First-principles data

compound; space group; method; result
Pu2Co; P-62m; DFT-PBEsol; "average DOS within approximately ±0.2 eV of the Fermi level 3.406 states/eV per atom; DOS spin polarization near EF 71.17 %; maximum spin magnetic moment on a single atom 4.756 μ_B"
A15 tantalum; -; DFT-r2SCAN; average DOS within approximately ±0.2 eV of the Fermi level 0.758 states/eV per atom